Simulation summary

According to DFT (r2SCAN), Y2MgAu4Zn3 in P-4m2 has a mean Bader atomic volume of yttrium of 16.7 Å^3, a mean Bader atomic volume of magnesium of 6.3 Å^3, a mean Bader atomic volume of gold of 27.4 Å^3 and a mean Bader atomic volume of zinc of 15.9 Å^3.